Computed values

Formula; Symmetry; System; Functional; Remark; Result
w-aluminum nitride; -; Zr interstitial defect, minimum-energy geometry along the jump path; DFT (PBEsol); not checked against measurements; "P_min (q = +2, EF at VBM), lowest principal value of the elastic dipole tensor Pij (P > 0 for expansion) 21.7 eV; middle of the three eigenvalues of the elastic dipole P, charge state q = +2, Fermi level pinned at the VBM, P > 0 for expansion 22.4 eV; P_max(q = +2, EF = E_VBM), largest eigenvalue of the elastic dipole tensor (positive = expansion) 41.1 eV"
InGaZnO4 with an amorphous structure; -; O atom (bonded to 3 In, 1 Ga and 1 Zn at 1.94 to 2.43 Å), pristine structure from quench run 6; LAK on r2SCAN geometries; "such values missed their lab check; a learned potential made the glass"; NQCC C_Q for ¹⁷O 1.01 MHz
hcp magnesium; -; -; LAK; not checked against measurements; "Sharvin conductance per unit area through the (0001) plane 0.680 ×10¹⁵ S/m²; Sharvin conductance per unit area through the (10-10) plane 0.638 ×10¹⁵ S/m²; Sharvin conductance per unit area through the (11-20) plane 0.650 ×10¹⁵ S/m²; Sharvin conductance per unit area through the (10-11) plane 0.667 ×10¹⁵ S/m²; direction-averaged specific Sharvin conductance 0.676 ×10¹⁵ S/m²"
homogeneous gas-phase ligand-transfer reaction [Ni(allyl)(Cp)] + SiH2Cl2 → [NiH(Cp)] + SiHCl2CH2CHCH2; -; -; transition-state theory with Eckart tunneling on ωB97M-V//ωB97X-D3(BJ); "not checked against measurements; needs a change of spin, so may be far slower"; "log10 of the HPL rate coefficient (cm³ molecule⁻¹ s⁻¹) on the triplet PES at 100 °C -25.9; log10 of the HPL rate coefficient (cm³ molecule⁻¹ s⁻¹) on the triplet PES at 200 °C -23.6; log10 of the HPL rate coefficient (cm³ molecule⁻¹ s⁻¹) on the triplet PES at 300 °C -22.0; log10 of the HPL rate coefficient (cm³ molecule⁻¹ s⁻¹) on the triplet PES at 400 °C -20.9"
gaseous TiCp(OH)3; -; name: (cyclopentadienyl)trihydroxotitanium; PBE0-D3(BJ)//ωB97X-D3(BJ); not checked against measurements; "IP_vert 9.01 eV; adiabatic ionisation potential (AIP) 8.21 eV; adiabatic electron affinity EA_ad 0.52 eV; vertical detachment energy (VDE) of the anion 1.13 eV"
single-silanol-terminated (101) surface of α-cristobalite SiO2 with a hydroxyl density of 4.9 nm⁻²; -; "etch step (*O)3SnF + HF(g) → (*O)2SnF2···*OH (HF adding across the Sn-O back bond; Sn in place of the reacting Si atom), computational cell spanning 1.63 nm² in the surface plane"; transition-state theory on r2SCAN+rVV10; this method missed its lab check on barriers; log10 of the rate of passage through the TS in s⁻¹ per free site from the gas-phase reactant at 1 Torr and 600 °C 4.8
clean (110) facet of Mo; -; "HfCl4 adsorbed on a full inhibitor layer of (dimethylamino)trimethylsilane (bound by SiMe3(NMe2) → SiC5H14N* + ½ H2; 2.0 per nm²), at a gas pressure of 10 Pa, in a 1.54 nm² simulation cell"; transition-state theory on r2SCAN+rVV10; "not checked against measurements; it binds more strongly between the inhibitors; with estimated vibrations"; log10 of the equilibrium fractional coverage by the intact molecule at 250 °C, ignoring reactions -9.0
ZrSiO4; I41/amd; P migration by the interstitial mechanism, path: the lowest for long-range travel along one line, charge -1; DFT (r2SCAN); "a rival form or path lies close; not checked against measurements"; "diffusion barrier at -1.5% volume change under isotropic (hydrostatic) strain 0.799 eV; diffusion barrier at +1.5% volume change under isotropic (hydrostatic) strain 0.857 eV; Em at +2% biaxial (001) in-plane strain 0.743 eV; migration energy at -1% strain under uniaxial stress along [100], most favorable orientation 0.854 eV; migration energy at +1% strain under uniaxial stress along [100], most favorable orientation 0.803 eV"
gaseous C2F3; -; name: trifluorovinyl radical; PBE0-D3(BJ)//ωB97X-D3(BJ); not checked against measurements; "IP_vert 10.40 eV; electron affinity at the fixed neutral geometry 1.42 eV; vertical detachment energy (VDE) of the anion 2.87 eV"
diamond cubic silicon; -; complex of substitutional Sn and substitutional Al, ground-state configuration in each charge state; DD-r2SCAN; the pair may not be bound; "acceptor ionization energy (-/0) 0.21 eV; dε(0/-1)/dP, referenced to the VBM -1 meV/GPa; pressure coefficient of the depth of the (0/-1) charge transition level below the conduction band edge -16 meV/GPa"
hydroxylated monoclinic HfO2(-111) with 2.3 terminal and 2.3 bridging OH/nm²; -; reaction O-H* + HfCp(NMe2)3 → O-Hf(C5H5)(NMe2)2* + HNMe2 (first ligand exchange), cell cross-section 1.31 nm² parallel to the surface; rev-vdW-DF2//r2SCAN+rVV10; "r2SCAN+rVV10 missed its lab check on barriers; a barrierless path may exist; a higher saddle may lie on the way; a lower path may exist; other bonds change too"; barrier for the back reaction of the adsorbed products 1.09 eV
amorphous In-Ga-O with In:Ga = 1:1; -; "Ga atom (bonded to 4 O; to 5 O without the defect; 3.56 Å from the defect) at an O vacancy holding one H (charge +1; as H on metal; the missing O was bonded to 2 In and 1 Ga; nearest metals Ga at 1.7 Å, In at 2.1 Å, In at 2.8 Å, Ga at 3.1 Å and Ga at 3.2 Å)"; LAK on r2SCAN geometries; "such values missed their lab check; a learned potential made the glass"; C_Q(⁷¹Ga) -17.9 MHz
vacancy-compensated Y-doped Pca2₁ Hf0.5Zr0.5O2, Y on 6.25% of cation sites and vacancies on 1.56% of O sites; -; lattice-matched to the polar phase's (001) plane under -2% biaxial strain, own minimum-energy orientation, cation disorder from a single Hf15Zr15Y2O63 SQS; DFT (PBEsol); not checked against measurements; energy relative to the polar orthorhombic Pca2_1 film -23.4 meV per formula unit
CH3C(O)CHC(CH2)O* → CH3C(CH)O* + CH2CO* on Cu(111); -; -; harmonic transition-state theory on r2SCAN+rVV10//rev-vdW-DF2; the same calculation in rev-vdW-DF2 missed its lab check on barriers; "base-10 logarithm of the forward reaction rate constant in s⁻¹ at 200 °C -1.4; base-10 logarithm of the forward reaction rate constant in s⁻¹ at 300 °C 1.4; base-10 logarithm of the forward reaction rate constant in s⁻¹ at 400 °C 3.3; log10 kb (s⁻¹ per site, unit coverages) at 300 °C 11.0"
NH occupying one Se site in an unsupported 1T-phase PtSe2 monolayer; -; -; rev-vdW-DF2; not checked against measurements; formation energy when neutral (from N2 gas, H2 gas and solid Se) 1.24 eV
B-doped layered hexagonal AlN (8.33% of cation sites, layers held flat); -; -3% biaxial strain relative to the wurtzite phase's (0001) plane, one Al44B4N48 SQS cell; r2SCAN+rVV10; not checked against measurements; "unit-cell parameter a 2.969 Å; c-axis lattice parameter 5.001 Å"
gaseous Co(OH); -; name: hydroxocobalt; ωB97M-V//ωB97X-D3(BJ); "not checked against measurements; spin-contaminated"; "adiabatic ionisation potential (AIP) 8.04 eV; electron affinity at the fixed neutral geometry 1.01 eV; adiabatic electron affinity EA_ad 1.09 eV; vertical detachment energy (VDE) of the anion 1.16 eV"
rhombohedral ordered PbZr0.5Ti0.5O3; R3m, No. 160; Cu interstitial defect, under the most favourable growth conditions for the dopant, Δμ_Cu = 0 eV relative to the elemental phase; r2SCAN with HSE06 band edges; "a lower state may be missing; not checked against measurements"; "energy of formation for net charge +3 with the electron chemical potential at the VBM -2.98 eV; energy of formation for net charge +2 with the electron chemical potential at the VBM -2.12 eV; energy of formation for net charge +1 with the electron chemical potential at the VBM -0.25 eV; energy of formation for net charge -1 with the electron chemical potential at the VBM 6.90 eV; ΔHf (EF = E_VBM + Eg/2) 1.69 eV"
amorphous Ga-Zn-O with Ga:Zn = 5:1; -; "O atom (bonded to 3 Ga; 3.47 Å from the defect) at an O vacancy (charge +2; the missing O was bonded to 4 Ga; nearest metals Ga at 1.9 Å, Ga at 2.1 Å, Ga at 2.2 Å, Ga at 2.4 Å and Ga at 3.6 Å)"; DFT (r2SCAN); "such values missed their lab check; a learned potential made the glass"; "NQCC C_Q for ¹⁷O 5.47 MHz; EFG asymmetry parameter η 0.45"
the reaction MoO(H2O)(NH2)* → MoO(NH2)* + H2O* on Mo/N-terminated β-Mo2N(001); -; -; harmonic transition-state theory on r2SCAN+rVV10//rev-vdW-DF2; "the same calculation in rev-vdW-DF2 missed its lab check on barriers; the saddle is mainly another motion than the bond's breaking"; "base-10 logarithm of the forward reaction rate constant in s⁻¹ at 200 °C 9.3; base-10 logarithm of the forward reaction rate constant in s⁻¹ at 300 °C 10.0; base-10 logarithm of the forward reaction rate constant in s⁻¹ at 400 °C 10.5; log10 kb (s⁻¹ per site, unit coverages) at 300 °C 9.3"
neutral Co atom interacting with a neutral Xe atom in vacuum; -; most stable electronic state found, E = 0 for the dissociated atoms; scalar-relativistic Hartree-Fock; not checked against measurements; "two-body interaction energy at 1.3 Å separation 49.25 eV; two-body interaction energy at 1.4 Å separation 34.18 eV; two-body interaction energy at 1.5 Å separation 24.41 eV; two-body interaction energy at 1.6 Å separation 17.71 eV; two-body interaction energy at 1.8 Å separation 9.482 eV; two-body interaction energy at 2 Å separation 5.665 eV"
attack by HF(aq) on the SiON model cluster Si(OSiH3)2(NH2)-NHSiH3 with rupture of the Si–N bond; -; extra explicit H2O: 3, etchant: 1 M, path: second alternative to the lowest found, mechanism: associative; ωB97M-V/C-PCM//B3LYP-D4; "this method missed its lab check; ωB97M-V's Si-N barriers are far below those from measured etch rates"; effective activation Gibbs energy at 25 °C (maximum rise above the lowest preceding minimum, reactants included) 64.5 kJ/mol
F_O in amorphous In-Ga-Zn-O (In:Ga:Zn = 1:1:4); -; charge +1, as a fluoride ion, with F bonded to Zn at 2.10 Å, Zn at 2.20 Å, Zn at 2.29 Å, Zn at 2.42 Å; DFT (r2SCAN); a learned potential made the glass; "largest harmonic vibrational wavenumber with only the defect atoms free to move 262 1/cm; Bader charge on that F atom -0.81 e"
perovskite CaTiO3 with 1 Ca replaced by Y and 1 Ti by Al in a supercell of 8 formula units; -; space group P1, single quasi-random configuration, relaxed stress-free cell, referred to pseudocubic axes a ≤ b ≤ c; r2SCAN+rVV10; "not checked against measurements; the cell is polar, so this may be a frozen ferroelectric's response; includes local shifts around the defects"; ionic polarisation using formal charges 5.8 μC cm⁻²
amorphous In-Ga-Zn oxide (In:Ga:Zn = 3:1:1); -; O atom (bonded to 2 In and 2 Ga at 1.83 to 2.38 Å), defect-free, quenched sample 1; LAK on r2SCAN geometries; "such values missed their lab check; a learned potential made the glass"; NQCC C_Q for ¹⁷O 1.87 MHz
OH⁻-mediated Si–N bond breaking in the Si(NHSiH3)2(OH)-NHSiH3 cluster model of silicon nitride in water; -; 3 added explicit waters, c(etchant) = 1 mol/L, along the associative path; ωB97M-V/C-PCM//B3LYP-D4; "this method missed its lab check; the change with temperature is unreliable; ωB97M-V's Si-N barriers are far below those from measured etch rates"; base-10 logarithm of the per-bond Eyring rate in s⁻¹ at 80 °C and an etchant concentration of 1 mol L⁻¹ 3.6
In-doped Si3Ge (P-4m2, 1.56% of Ge sites substituted, 1.9×10²⁰ cm⁻³); -; periodically doped ordered alloy, neutral impurities, r2SCAN cell parameters from before doping, excluding SOC; TASK on r2SCAN geometries; the same calculation in HSE06 missed its lab check; "calculated bandgap shift of the undoped host with the same number of holes and a uniform compensating background 0.004 eV; Drude effective mass of the pure host with as many valence-band holes on a homogeneous negative background 0.287 m_e; bare plasma energy of the undoped host with the same number of holes in jellium 0.952 eV"
bare W(110); -; "tetraisopropoxohafnium adsorbed on a full inhibitor layer of acetic acid (bound by AcOH → C2H3O2* + ½ H2; 7.4 per nm²), 1.48 nm² cell"; transition-state theory on optB88-vdW//r2SCAN+rVV10; "not checked against measurements; with estimated vibrations"; "activation energy of non-dissociative desorption at 250 °C (Arrhenius) 1.05 eV; log10 of the rate constant for non-dissociative desorption in s⁻¹ at 150 °C 7.4; log10 of the rate constant for non-dissociative desorption in s⁻¹ at 250 °C 9.8; log10 of the rate constant for non-dissociative desorption in s⁻¹ at 350 °C 11.4"
HI* + O* → OH* + I* on an Al/Ir-terminated IrAl(110) slab; -; -; harmonic transition-state theory on rev-vdW-DF2; this method missed its lab check on barriers; "common logarithm of the rate constant of the forward reaction in s⁻¹ per site, at 200 °C and unit coverages 13.0; common logarithm of the rate constant of the forward reaction in s⁻¹ per site, at 300 °C and unit coverages 13.0; common logarithm of the rate constant of the forward reaction in s⁻¹ per site, at 400 °C and unit coverages 13.0; log10 kb (s⁻¹ per site, unit coverages) at 300 °C 2.0"
aqueous cleavage of the Zr-O bond of Zr(OH)3-OSi(OH)3 (a cluster model of a silicate of Zr) by water; -; 3 extra explicit H2O, pure water, hydrolysis reaction; PBE0-D3(BJ)/SMD//B3LYP-D4; "this method missed its lab check; the metal has fewer neighbors than in many solids, so may react far more easily than its film; the metal may hold too few waters; ωB97M-V's barriers on metals are below measured ones; forms with a further bridge, which can be much lower, were left out"; "effective activation Gibbs energy at 25 °C (maximum rise above the lowest preceding minimum, reactants included) 43.7 kJ/mol; log10 of the per-bond transition state theory rate in s⁻¹ at 25 °C in pure H2O 5.1"
gaseous RhCl(CO)⁺; -; doublet, cation of: carbonylchlororhodium; ωB97X-D3(BJ); -; "Rh–Cl distance 2.172 Å; Rh–C distance 1.886 Å; θ_C-Rh-Cl 89 deg"
Pt_6/ML-WS2 (ML = monolayer); -; lowest total energy among the structures sampled, no cluster-surface reaction; rev-vdW-DF2; the same calculation in r2SCAN+rVV10 missed its lab check; "energy per atom to break the cluster up completely into isolated adatoms on the surface 1.24 eV; detachment energy of one atom to an isolated adatom 1.84 eV; formation energy per metal atom (reference: bulk metal) 1.87 eV; energy to split into supported clusters of 4 and 2 atoms 2.66 eV; energy to split into supported clusters of 3 and 3 atoms 2.91 eV"